Crystal, Space group, Theory, Result
(NF4)(BF4), Pbcm, r2SCAN+rVV10, bulk modulus 20 GPa
C8H14N2O2, P-1, r2SCAN+rVV10, mean electron mass 10.00 m_e
Ga2ZnTe2S2, C2, r2SCAN+rVV10, bulk modulus 45 GPa
TiInBa2Se5, Cmc21, r2SCAN+rVV10 shifted to the HSE06 gap, calculated onset above band gap 0.12 eV; onset of direct absorption at 10 per μm 3.18 eV; direct absorption at 589 nm 0.88 per μm; efficiency of an ideal solar cell 0.5 μm thick by direct absorption 18.3 %